Simulation summary

Calculations on BaLa₂FeS₅ [I4/mcm] with r²SCAN yield a mean Bader charge on barium atoms of 1.53 e, a mean Bader charge on lanthanum atoms of 1.88 e, a mean Bader charge on iron atoms of 1.04 e and a mean Bader charge on sulfur atoms of -1.27 e.